We ran PBEsol on r2SCAN geometries on V on Ru's site at the top of the slip by 1/3[-12-10] on (10-10) in Ru [P63/mmc] (remark: not checked against measurements; the reference site may not be converged) and found that its segregation energy (on the site nearest the fault plane, negative if bound) is -0.132 eV and its segregation energy (on the lowest site near the fault, negative if bound) is -0.252 eV.
We ran PBEsol on r2SCAN geometries on Pb on Nb's site at the top of the slip by 1/2[1-11] on (110) in Nb [Im-3m] (remark: not checked against measurements) and found that its segregation energy (on the site nearest the fault plane, negative if bound) is 0.023 eV.